Simulation summary

r2SCAN + SOC run on CaSe (calcium monoselenide) in #160 finished: spin-orbit split-off energy = 0.35 eV, VB spin splitting = 0.00 meV, spin splitting ΔCB = 0.00 meV